## (110) Ag1 Mg1 Ti1 Tl1 surface (F$\bar{4}$3m, cubic), 9.6 Å thick
GGA-PBE results
surface energy: 0.80 J/m²

## (001) Bi1 Pb1 surface (Fm$\bar{3}$m, cubic), 12.8 Å thick
WC results
remark: doubtful: it includes the strain energy of another functional's geometry
surface energy: 0.25 J/m²

## Ca2N (R-3m), (11-20) surface, 3.6 Å film
MACE-MPA-0 (machine-learned potential) results
surface energy: 0.53 J/m²

## (110) zinc-blende indium nitride surface, 5.4 Å thick
DFT-LDA results
surface energy: 1.67 J/m²

## (010) K2 Pb1 Si1 Te4 surface (C2/m, monoclinic), 8.4 Å thick
GGA-PBE results
surface energy: -0.10 J/m²

## (100) molybdenum digermanide surface (Pnma, orthorhombic), 12.6 Å thick
PET-MAD-S 1.6 (machine-learned potential) results
surface energy: 1.72 J/m²

## TiO2 (P6222), (11-20) surface, 12.4 Å film
r²SCAN+D3(BJ)-ATM results
remark: doubtful: it includes the strain energy of another functional's geometry
surface energy: 0.79 J/m²
measured: TiO2 (rutile, P42/mnm): mean surface energy = 2.2 J/m² (anhydrous surface)

## (111) alpha-AuTi$_3$ surface, 7.0 Å thick
PET-OMAD-S (machine-learned potential) results
surface energy: 1.90 J/m²

## (11$\bar{2}$0) wurtzite cadmium oxide surface, 7.3 Å thick
r²SCAN+rVV10 results
remark: doubtful: it includes the strain energy of another functional's geometry
surface energy: 1.08 J/m²
measured: CdO (Fm-3m): mean surface energy = 0.5 J/m² (rough surface enthalpy from heat of dissolution of powder, heat of solution calorimetry)

## (100) Ag1 Cu1 In4 surface (I422, tetragonal), 6.8 Å thick
SevenNet-0 (machine-learned potential) results
surface energy: 0.39 J/m²

## (010) Sb1 Sn5 surface (Cm, monoclinic), 9.1 Å thick
GGA-PBE results
surface energy: 0.36 J/m²

## (010) Ag3 Cu1 Sn2 surface (Immm, orthorhombic), 8.4 Å thick
GGA-PBE results
remark: doubtful: it includes the strain energy of another functional's geometry
surface energy: 0.76 J/m²

## cattierite (cobalt disulfide), (001) surface plane, 8.1 Å thick
r2SCAN meta-GGA results
remark: doubtful: it includes the strain energy of another functional's geometry
surface energy: 0.45 J/m²

## (11$\bar{2}$0) Mg1 S1 Se4 Zn4 surface (R3m, rhombohedral), 4.0 Å thick
PET-OMat-S (machine-learned potential) results
surface energy: 0.25 J/m²

## (100) Au1 Co1 Si2 surface (Pmn2$_1$, orthorhombic), 5.2 Å thick
r2SCAN meta-GGA results
surface energy: 1.41 J/m²

## CoF2 (P42/mnm), (100) surface, 11.5 Å film
GGA-PBEsol results
surface energy: 0.67 J/m²

## TiNbSi4 (Amm2), (010) surface, 7.0 Å film
GGA-PBEsol results
surface energy: 2.06 J/m²

## RuO2 (P42/mnm), (001) surface, 6.2 Å film
DFT-LDA results
remark: doubtful: it includes the strain energy of another functional's geometry
surface energy: 2.23 J/m²

## (11$\bar{2}$0) Hf1 Mo1 N2 surface (P$\bar{6}$m2, hexagonal), 7.4 Å thick
MACE-MPA-0 (machine-learned potential) results
surface energy: 1.22 J/m²

## (100) Pb4 Se5 Sn1 surface (I4/mmm, tetragonal), 4.3 Å thick
MACE-MPA-0 (machine-learned potential) results
surface energy: 0.16 J/m²

## (010) Al6 Nb1 Ti1 surface (C2/m, monoclinic), 5.8 Å thick
PET-OMAD-S (machine-learned potential) results
surface energy: 1.98 J/m²

## (010) Cd1 S4 Te1 Zn4 surface (R3m, rhombohedral), 8.0 Å thick
GGA-PBE results
surface energy: 0.22 J/m²

## (010) Al3 Cu1 surface (C2/m, monoclinic), 8.3 Å thick
PET-MAD-S 1.6 (machine-learned potential) results
surface energy: 1.23 J/m²

## (11$\bar{2}$0) Br1 Cs4 P1 surface (R$\bar{3}$m, rhombohedral), 9.4 Å thick
r2SCAN meta-GGA results
remark: doubtful: it includes the strain energy of another functional's geometry
surface energy: 0.16 J/m²

## (010) C3 Ca1 Cd2 N6 surface (C2/m, monoclinic), 16.0 Å thick
GGA-PBEsol results
surface energy: 0.47 J/m²

## (110) L10 MnGa surface, 7.5 Å thick
PW91 results
remark: doubtful: it includes the strain energy of another functional's geometry
surface energy: 1.28 J/m²

## (100) ordered Sc$_{0.5}$In$_{0.5}$N surface (C2/m, monoclinic), 9.7 Å thick
GGA-PBE results
remark: doubtful: it includes the strain energy of another functional's geometry
surface energy: 1.98 J/m²

## (11$\bar{2}$0) ordered Sr$_{0.25}$Ca$_{0.75}$O surface (R$\bar{3}$m, rhombohedral), 3.4 Å thick
GGA-PBEsol results
surface energy: 1.14 J/m²

## (110) Ag1 W4 surface (I4/mmm, tetragonal), 6.8 Å thick
GGA-PBEsol results
surface energy: 2.76 J/m²

## (001) Ag1 Cu6 surface (C2/m, monoclinic), 17.2 Å thick
EAM (force field) results
surface energy: 1.65 J/m²

## (11$\bar{2}$0) C2 Mo1 Ti1 surface (R$\bar{3}$m, rhombohedral), 4.5 Å thick
r2SCAN meta-GGA results
surface energy: 3.19 J/m²

## (001) Pd4 Se1 surface (P$\bar{4}$2$_1$c, tetragonal), 5.6 Å thick
r2SCAN meta-GGA results
remark: doubtful: it includes the strain energy of another functional's geometry
surface energy: 1.03 J/m²